DFT results

According to HSE06 + Boltzmann transport with a constant mean free path, orthorhombic RhAs (rhodium monoarsenide) (space group Pnma) (r2SCAN-optimized geometry with lattice parameters b < a < c) (remark: the same calculation in r2SCAN missed its lab check; the mean Hall coefficient's sign depends on the scattering that is assumed) has an ordinary Hall coefficient for B ∥ a and ω$_{cτ}$ ≪ 1 at 295 K (R$_H$ < 0 for electrons) of -1.15 ×10⁻¹⁰ m³/C, an ordinary R$_H$ at 295 K (H ∥ b, low-field limit, negative if electron-like) of -2.08 ×10⁻¹⁰ m³/C, a R$_H$ (ordinary, B → 0, B ∥ c, T = 295 K, negative if electron-like) of -0.955 ×10⁻¹⁰ m³/C and an ordinary Hall coefficient R$_0$ in the weak-field limit at 295 K, averaged over directions (negative for electron-like carriers) of -1.39 ×10⁻¹⁰ m³/C. At the PBEsol + Boltzmann transport with a constant mean free path level, tetragonal tantalum molybdenum boride (TaMo$_2$B$_2$) (space group P4/mbm) (r2SCAN lattice parameters and atomic positions) (remark: the same calculation in r2SCAN missed its lab check) shows an ordinary Hall coefficient for B ∥ a and ω$_{cτ}$ ≪ 1 at 295 K (R$_H$ < 0 for electrons) of -1.76 ×10⁻¹⁰ m³/C, a R$_H$ (ordinary, B → 0, B ∥ c, T = 295 K, negative if electron-like) of -1.91 ×10⁻¹⁰ m³/C and an ordinary Hall coefficient R$_0$ in the weak-field limit at 295 K, averaged over directions (negative for electron-like carriers) of -1.81 ×10⁻¹⁰ m³/C. According to r2SCAN + Boltzmann transport with a constant mean free path, L21 InAu$_2$Y (r2SCAN lattice parameters and atomic positions) (remark: this method missed its lab check; the mean Hall coefficient's sign depends on the scattering that is assumed) has an ordinary low-field Hall coefficient R$_H$ at 295 K (negative for electrons) of 1.47 ×10⁻¹⁰ m³/C. According to LAK + Boltzmann transport with a constant relaxation time, parkerite-type Bi$_2$Pd$_3$Se$_2$ (structure relaxed with r2SCAN, axes chosen so that a > b > c) (remark: the same calculation in r2SCAN missed its lab check on Hall coefficients for a constant mean free path; the mean Hall coefficient's sign depends on the scattering that is assumed) has an ordinary Hall coefficient R$_0$ in the weak-field limit at 295 K, averaged over directions (negative for electron-like carriers) of 2.92 ×10⁻¹⁰ m³/C. At the PBEsol + Boltzmann transport with a constant relaxation time level, orthorhombic Y$_3$Ir intermetallic (space group Pnma) (r2SCAN-relaxed structure, c < a < b) (remark: the same calculation in r2SCAN missed its lab check on Hall coefficients for a constant mean free path; a component's sign depends on the scattering that is assumed) shows an ordinary Hall coefficient for B ∥ a and ω$_{cτ}$ ≪ 1 at 295 K (R$_H$ < 0 for electrons) of 20.9 ×10⁻¹⁰ m³/C, an ordinary R$_H$ at 295 K (H ∥ b, low-field limit, negative if electron-like) of 2.09 ×10⁻¹⁰ m³/C, a R$_H$ (ordinary, B → 0, B ∥ c, T = 295 K, negative if electron-like) of 13.0 ×10⁻¹⁰ m³/C and an ordinary Hall coefficient R$_0$ in the weak-field limit at 295 K, averaged over directions (negative for electron-like carriers) of 12.0 ×10⁻¹⁰ m³/C. According to r2SCAN+SOC + Boltzmann transport with a constant relaxation time, B2 TlMg (space group Pm$\bar{3}$m) (r2SCAN lattice parameters and atomic positions) (remark: the same calculation in r2SCAN missed its lab check on Hall coefficients for a constant mean free path) has an ordinary low-field Hall coefficient R$_H$ at 295 K (negative for electrons) of -0.231 ×10⁻¹⁰ m³/C. According to r2SCAN + Boltzmann transport with a constant relaxation time, YPtSi (space group Pnma) (r2SCAN structure, axes b < a < c) (remark: this method missed its lab check on Hall coefficients for a constant mean free path; a component's sign depends on the scattering that is assumed; so anisotropic that a polycrystal's value can lie far from the mean) has an ordinary Hall coefficient for B ∥ a and ω$_{cτ}$ ≪ 1 at 295 K (R$_H$ < 0 for electrons) of 6.90 ×10⁻¹⁰ m³/C, an ordinary R$_H$ at 295 K (H ∥ b, low-field limit, negative if electron-like) of 0.687 ×10⁻¹⁰ m³/C, a R$_H$ (ordinary, B → 0, B ∥ c, T = 295 K, negative if electron-like) of 4.21 ×10⁻¹⁰ m³/C and an ordinary Hall coefficient R$_0$ in the weak-field limit at 295 K, averaged over directions (negative for electron-like carriers) of 3.93 ×10⁻¹⁰ m³/C. According to HSE06 + Boltzmann transport with a constant relaxation time, triclinic Hf$_3$Ni$_7$ intermetallic (space group P$\bar{1}$) (r2SCAN-relaxed structure, a < b < c) (remark: the same calculation in r2SCAN missed its lab check on Hall coefficients for a constant mean free path) has an ordinary Hall coefficient R$_0$ in the weak-field limit at 295 K, averaged over directions (negative for electron-like carriers) of 4.63 ×10⁻¹⁰ m³/C. According to HSE06 + Boltzmann transport with a constant relaxation time, hexagonal LaPt$_5$ intermetallic (space group P6/mmm) (r2SCAN lattice parameters and atomic positions) (remark: the same calculation in r2SCAN missed its lab check on Hall coefficients for a constant mean free path; so anisotropic that a polycrystal's value can lie far from the mean) has an ordinary Hall coefficient for B ∥ a and ω$_{cτ}$ ≪ 1 at 295 K (R$_H$ < 0 for electrons) of 0.146 ×10⁻¹⁰ m³/C, a R$_H$ (ordinary, B → 0, B ∥ c, T = 295 K, negative if electron-like) of 3.22 ×10⁻¹⁰ m³/C and an ordinary Hall coefficient R$_0$ in the weak-field limit at 295 K, averaged over directions (negative for electron-like carriers) of 1.17 ×10⁻¹⁰ m³/C. At the HSE06 + Boltzmann transport with a constant mean free path level, hexagonal hafnium osmium silicide (HfOsSi) (space group P$\bar{6}$2m) (r2SCAN lattice parameters and atomic positions) (remark: the same calculation in r2SCAN missed its lab check; a component's sign depends on the scattering that is assumed; so anisotropic that a polycrystal's value can lie far from the mean) shows an ordinary Hall coefficient for B ∥ a and ω$_{cτ}$ ≪ 1 at 295 K (R$_H$ < 0 for electrons) of -2.41 ×10⁻¹⁰ m³/C, a R$_H$ (ordinary, B → 0, B ∥ c, T = 295 K, negative if electron-like) of -19.4 ×10⁻¹⁰ m³/C and an ordinary Hall coefficient R$_0$ in the weak-field limit at 295 K, averaged over directions (negative for electron-like carriers) of -8.09 ×10⁻¹⁰ m³/C. According to LAK + Boltzmann transport with a constant relaxation time, alpha-molybdenum monoboride (r2SCAN lattice parameters and atomic positions) (remark: the same calculation in r2SCAN missed its lab check on Hall coefficients for a constant mean free path) has an ordinary Hall coefficient for B ∥ a and ω$_{cτ}$ ≪ 1 at 295 K (R$_H$ < 0 for electrons) of -1.14 ×10⁻¹⁰ m³/C, a R$_H$ (ordinary, B → 0, B ∥ c, T = 295 K, negative if electron-like) of -0.271 ×10⁻¹⁰ m³/C and an ordinary Hall coefficient R$_0$ in the weak-field limit at 295 K, averaged over directions (negative for electron-like carriers) of -0.851 ×10⁻¹⁰ m³/C. At the HSE06 + Boltzmann transport with a constant mean free path level, Heusler AlTiCu$_2$ (r2SCAN lattice parameters and atomic positions) (remark: the same calculation in r2SCAN missed its lab check) shows an ordinary low-field Hall coefficient R$_H$ at 295 K (negative for electrons) of -1.88 ×10⁻¹⁰ m³/C. According to r2SCAN + Boltzmann transport with a constant mean free path, cubic Ni$_2$CuSn intermetallic (space group Fm$\bar{3}$m) (r2SCAN lattice parameters and atomic positions) (remark: this method missed its lab check; the lattice has imaginary phonons at 295 K in one or more functionals; the bands' parts of the mean Hall coefficient nearly cancel, so unequal scattering could change even its sign) has an ordinary low-field Hall coefficient R$_H$ at 295 K (negative for electrons) of 0.090 ×10⁻¹⁰ m³/C. At the PBEsol + Boltzmann transport with a constant mean free path level, orthorhombic V$_2$P (divanadium phosphide) (space group Pnma) (r2SCAN-optimized geometry with lattice parameters b < a < c) (remark: the same calculation in r2SCAN missed its lab check) shows an ordinary Hall coefficient for B ∥ a and ω$_{cτ}$ ≪ 1 at 295 K (R$_H$ < 0 for electrons) of -1.19 ×10⁻¹⁰ m³/C, an ordinary R$_H$ at 295 K (H ∥ b, low-field limit, negative if electron-like) of -0.757 ×10⁻¹⁰ m³/C, a R$_H$ (ordinary, B → 0, B ∥ c, T = 295 K, negative if electron-like) of -0.445 ×10⁻¹⁰ m³/C and an ordinary Hall coefficient R$_0$ in the weak-field limit at 295 K, averaged over directions (negative for electron-like carriers) of -0.799 ×10⁻¹⁰ m³/C. At the LAK + Boltzmann transport with a constant relaxation time level, orthorhombic CaPdSn$_2$ intermetallic (space group Cmcm) (at the r2SCAN equilibrium geometry, lattice constants ordered a < c < b) (remark: the same calculation in r2SCAN missed its lab check on Hall coefficients for a constant mean free path; a component's sign depends on the scattering that is assumed) shows an ordinary Hall coefficient for B ∥ a and ω$_{cτ}$ ≪ 1 at 295 K (R$_H$ < 0 for electrons) of 2.39 ×10⁻¹⁰ m³/C, an ordinary R$_H$ at 295 K (H ∥ b, low-field limit, negative if electron-like) of 4.39 ×10⁻¹⁰ m³/C, a R$_H$ (ordinary, B → 0, B ∥ c, T = 295 K, negative if electron-like) of 4.96 ×10⁻¹⁰ m³/C and an ordinary Hall coefficient R$_0$ in the weak-field limit at 295 K, averaged over directions (negative for electron-like carriers) of 3.91 ×10⁻¹⁰ m³/C. At the PBEsol + Boltzmann transport with a constant relaxation time level, trigonal K$_2$Hg$_7$ intermetallic (space group P$\bar{3}$m1) (r2SCAN lattice parameters and atomic positions) (remark: the same calculation in r2SCAN missed its lab check on Hall coefficients for a constant mean free path) shows an ordinary Hall coefficient for B ∥ a and ω$_{cτ}$ ≪ 1 at 295 K (R$_H$ < 0 for electrons) of -1.25 ×10⁻¹⁰ m³/C, a R$_H$ (ordinary, B → 0, B ∥ c, T = 295 K, negative if electron-like) of 4.11 ×10⁻¹⁰ m³/C and an ordinary Hall coefficient R$_0$ in the weak-field limit at 295 K, averaged over directions (negative for electron-like carriers) of 0.540 ×10⁻¹⁰ m³/C. At the HSE06 + Boltzmann transport with a constant mean free path level, tetragonal calcium rhodium germanide (CaRh$_2$Ge$_2$) (space group I4/mmm) (r2SCAN lattice parameters and atomic positions) (remark: the same calculation in r2SCAN missed its lab check; the mean Hall coefficient's sign depends on the scattering that is assumed) shows an ordinary Hall coefficient for B ∥ a and ω$_{cτ}$ ≪ 1 at 295 K (R$_H$ < 0 for electrons) of 2.35 ×10⁻¹⁰ m³/C, a R$_H$ (ordinary, B → 0, B ∥ c, T = 295 K, negative if electron-like) of -3.16 ×10⁻¹⁰ m³/C and an ordinary Hall coefficient R$_0$ in the weak-field limit at 295 K, averaged over directions (negative for electron-like carriers) of 0.513 ×10⁻¹⁰ m³/C. According to HSE06 + Boltzmann transport with a constant relaxation time, B19 CdMg (r2SCAN-optimized geometry with lattice parameters b < a < c) (remark: the same calculation in r2SCAN missed its lab check on Hall coefficients for a constant mean free path) has an ordinary Hall coefficient for B ∥ a and ω$_{cτ}$ ≪ 1 at 295 K (R$_H$ < 0 for electrons) of 0.419 ×10⁻¹⁰ m³/C, an ordinary R$_H$ at 295 K (H ∥ b, low-field limit, negative if electron-like) of 0.554 ×10⁻¹⁰ m³/C, a R$_H$ (ordinary, B → 0, B ∥ c, T = 295 K, negative if electron-like) of 2.08 ×10⁻¹⁰ m³/C and an ordinary Hall coefficient R$_0$ in the weak-field limit at 295 K, averaged over directions (negative for electron-like carriers) of 1.02 ×10⁻¹⁰ m³/C. At the HSE06 + Boltzmann transport with a constant mean free path level, hexagonal ZrCuGa intermetallic (space group P6$_3$/mmc) (r2SCAN lattice parameters and atomic positions) (remark: the same calculation in r2SCAN missed its lab check; the lattice has imaginary phonons at 295 K in one or more functionals) shows an ordinary Hall coefficient for B ∥ a and ω$_{cτ}$ ≪ 1 at 295 K (R$_H$ < 0 for electrons) of 1.11 ×10⁻¹⁰ m³/C, a R$_H$ (ordinary, B → 0, B ∥ c, T = 295 K, negative if electron-like) of 4.71 ×10⁻¹⁰ m³/C and an ordinary Hall coefficient R$_0$ in the weak-field limit at 295 K, averaged over directions (negative for electron-like carriers) of 2.31 ×10⁻¹⁰ m³/C. According to PBEsol + Boltzmann transport with a constant relaxation time, hexagonal barium platinum antimonide (BaPtSb) (space group P$\bar{6}$m2) (r2SCAN lattice parameters and atomic positions) (remark: the same calculation in r2SCAN missed its lab check on Hall coefficients for a constant mean free path; without dispersion, so weakly bound layers or chains may lie too far apart; so anisotropic that a polycrystal's value can lie far from the mean) has an ordinary Hall coefficient for B ∥ a and ω$_{cτ}$ ≪ 1 at 295 K (R$_H$ < 0 for electrons) of 3.57 ×10⁻¹⁰ m³/C, a R$_H$ (ordinary, B → 0, B ∥ c, T = 295 K, negative if electron-like) of 6.82 ×10⁻¹⁰ m³/C and an ordinary Hall coefficient R$_0$ in the weak-field limit at 295 K, averaged over directions (negative for electron-like carriers) of 4.65 ×10⁻¹⁰ m³/C. According to LAK + Boltzmann transport with a constant mean free path, orthorhombic Mg$_2$Cu intermetallic (space group Fddd) (r2SCAN-relaxed structure, a < b < c) (remark: the same calculation in r2SCAN missed its lab check) has an ordinary Hall coefficient for B ∥ a and ω$_{cτ}$ ≪ 1 at 295 K (R$_H$ < 0 for electrons) of 1.23 ×10⁻¹⁰ m³/C, an ordinary R$_H$ at 295 K (H ∥ b, low-field limit, negative if electron-like) of 1.53 ×10⁻¹⁰ m³/C, a R$_H$ (ordinary, B → 0, B ∥ c, T = 295 K, negative if electron-like) of -3.88 ×10⁻¹⁰ m³/C and an ordinary Hall coefficient R$_0$ in the weak-field limit at 295 K, averaged over directions (negative for electron-like carriers) of -0.371 ×10⁻¹⁰ m³/C. At the PBEsol + Boltzmann transport with a constant mean free path level, CaCu5-type Pt$_5$Sr (r2SCAN lattice parameters and atomic positions) (remark: the same calculation in r2SCAN missed its lab check; the mean Hall coefficient's sign depends on the scattering that is assumed) shows an ordinary Hall coefficient for B ∥ a and ω$_{cτ}$ ≪ 1 at 295 K (R$_H$ < 0 for electrons) of -2.42 ×10⁻¹⁰ m³/C, a R$_H$ (ordinary, B → 0, B ∥ c, T = 295 K, negative if electron-like) of -0.242 ×10⁻¹⁰ m³/C and an ordinary Hall coefficient R$_0$ in the weak-field limit at 295 K, averaged over directions (negative for electron-like carriers) of -1.69 ×10⁻¹⁰ m³/C. According to r2SCAN + Boltzmann transport with a constant relaxation time, CaPd2Ge2 (space group I4/mmm) (r2SCAN structure) (remark: this method missed its lab check on Hall coefficients for a constant mean free path) has an ordinary Hall coefficient for B ∥ a and ω$_{cτ}$ ≪ 1 at 295 K (R$_H$ < 0 for electrons) of 1.68 ×10⁻¹⁰ m³/C, a R$_H$ (ordinary, B → 0, B ∥ c, T = 295 K, negative if electron-like) of 0.188 ×10⁻¹⁰ m³/C and an ordinary Hall coefficient R$_0$ in the weak-field limit at 295 K, averaged over directions (negative for electron-like carriers) of 1.19 ×10⁻¹⁰ m³/C. At the LAK + Boltzmann transport with a constant mean free path level, hexagonal Mg$_5$Hg$_3$ intermetallic (space group P6$_3$/mcm) (r2SCAN lattice parameters and atomic positions) (remark: the same calculation in r2SCAN missed its lab check) shows an ordinary Hall coefficient for B ∥ a and ω$_{cτ}$ ≪ 1 at 295 K (R$_H$ < 0 for electrons) of 4.66 ×10⁻¹⁰ m³/C, a R$_H$ (ordinary, B → 0, B ∥ c, T = 295 K, negative if electron-like) of 3.85 ×10⁻¹⁰ m³/C and an ordinary Hall coefficient R$_0$ in the weak-field limit at 295 K, averaged over directions (negative for electron-like carriers) of 4.39 ×10⁻¹⁰ m³/C. According to LAK + Boltzmann transport with a constant mean free path, hexagonal Hf$_5$GaSn$_3$ intermetallic (space group P6$_3$/mcm) (r2SCAN lattice parameters and atomic positions) (remark: the same calculation in r2SCAN missed its lab check; so anisotropic that a polycrystal's value can lie far from the mean) has an ordinary Hall coefficient for B ∥ a and ω$_{cτ}$ ≪ 1 at 295 K (R$_H$ < 0 for electrons) of -0.296 ×10⁻¹⁰ m³/C, a R$_H$ (ordinary, B → 0, B ∥ c, T = 295 K, negative if electron-like) of -4.86 ×10⁻¹⁰ m³/C and an ordinary Hall coefficient R$_0$ in the weak-field limit at 295 K, averaged over directions (negative for electron-like carriers) of -1.82 ×10⁻¹⁰ m³/C. According to LAK + Boltzmann transport with a constant relaxation time, hexagonal yttrium zinc germanide (YZnGe) (space group P6$_3$/mmc) (r2SCAN lattice parameters and atomic positions) (remark: the same calculation in r2SCAN missed its lab check on Hall coefficients for a constant mean free path; the mean Hall coefficient's sign depends on the scattering that is assumed) has an ordinary Hall coefficient for B ∥ a and ω$_{cτ}$ ≪ 1 at 295 K (R$_H$ < 0 for electrons) of 1.78 ×10⁻¹⁰ m³/C, a R$_H$ (ordinary, B → 0, B ∥ c, T = 295 K, negative if electron-like) of 5.32 ×10⁻¹⁰ m³/C and an ordinary Hall coefficient R$_0$ in the weak-field limit at 295 K, averaged over directions (negative for electron-like carriers) of 2.96 ×10⁻¹⁰ m³/C. At the HSE06 + Boltzmann transport with a constant relaxation time level, Pu2C3-type diyttrium tricarbide (r2SCAN lattice parameters and atomic positions) (remark: the same calculation in r2SCAN missed its lab check on Hall coefficients for a constant mean free path) shows an ordinary low-field Hall coefficient R$_H$ at 295 K (negative for electrons) of 50.0 ×10⁻¹⁰ m³/C. According to PBEsol + Boltzmann transport with electron-phonon scattering, CaPb3 (space group Pm-3m) (remark: the same calculation in r2SCAN missed its lab check on Hall coefficients for a constant mean free path; the lattice has imaginary phonons at 295 K in one or more functionals; may not be converged) has an ordinary low-field Hall coefficient R$_H$ at 295 K (negative for electrons) of -8.45 ×10⁻¹⁰ m³/C and a phonon-limited Hall mobility μ$_H$ at 295 K of 39 cm²/(V s). At the r2SCAN+SOC + Boltzmann transport with a constant mean free path level, tetragonal yttrium copper antimonide (YCuSb$_2$) (space group P4/nmm) (r2SCAN lattice parameters and atomic positions) (remark: the same calculation in r2SCAN missed its lab check; the mean Hall coefficient's sign depends on the scattering that is assumed; so anisotropic that a polycrystal's value can lie far from the mean) shows an ordinary Hall coefficient for B ∥ a and ω$_{cτ}$ ≪ 1 at 295 K (R$_H$ < 0 for electrons) of -2.17 ×10⁻¹⁰ m³/C, a R$_H$ (ordinary, B → 0, B ∥ c, T = 295 K, negative if electron-like) of 3.20 ×10⁻¹⁰ m³/C and an ordinary Hall coefficient R$_0$ in the weak-field limit at 295 K, averaged over directions (negative for electron-like carriers) of -0.383 ×10⁻¹⁰ m³/C. According to LAK + Boltzmann transport with a constant relaxation time, CaPtGe2 (space group Immm) (r2SCAN structure, axes a < b < c) (remark: the same calculation in r2SCAN missed its lab check on Hall coefficients for a constant mean free path; a component's sign depends on the scattering that is assumed; so anisotropic that a polycrystal's value can lie far from the mean) has an ordinary Hall coefficient for B ∥ a and ω$_{cτ}$ ≪ 1 at 295 K (R$_H$ < 0 for electrons) of -3.05 ×10⁻¹⁰ m³/C, an ordinary R$_H$ at 295 K (H ∥ b, low-field limit, negative if electron-like) of 1.93 ×10⁻¹⁰ m³/C, a R$_H$ (ordinary, B → 0, B ∥ c, T = 295 K, negative if electron-like) of 0.736 ×10⁻¹⁰ m³/C and an ordinary Hall coefficient R$_0$ in the weak-field limit at 295 K, averaged over directions (negative for electron-like carriers) of -0.129 ×10⁻¹⁰ m³/C. At the r2SCAN + Boltzmann transport with a constant relaxation time level, cubic Pt$_2$ZrIn intermetallic (space group Fm$\bar{3}$m) (r2SCAN lattice parameters and atomic positions) (remark: this method missed its lab check on Hall coefficients for a constant mean free path; the lattice has imaginary phonons at 295 K in one or more functionals) shows an ordinary low-field Hall coefficient R$_H$ at 295 K (negative for electrons) of 0.223 ×10⁻¹⁰ m³/C. At the r2SCAN + Boltzmann transport with a constant relaxation time level, CaPdIn4 (space group Cmcm) (r2SCAN structure, axes a < c < b) (remark: this method missed its lab check on Hall coefficients for a constant mean free path) shows an ordinary Hall coefficient for B ∥ a and ω$_{cτ}$ ≪ 1 at 295 K (R$_H$ < 0 for electrons) of 0.485 ×10⁻¹⁰ m³/C, an ordinary R$_H$ at 295 K (H ∥ b, low-field limit, negative if electron-like) of 0.036 ×10⁻¹⁰ m³/C, a R$_H$ (ordinary, B → 0, B ∥ c, T = 295 K, negative if electron-like) of 2.26 ×10⁻¹⁰ m³/C and an ordinary Hall coefficient R$_0$ in the weak-field limit at 295 K, averaged over directions (negative for electron-like carriers) of 0.927 ×10⁻¹⁰ m³/C.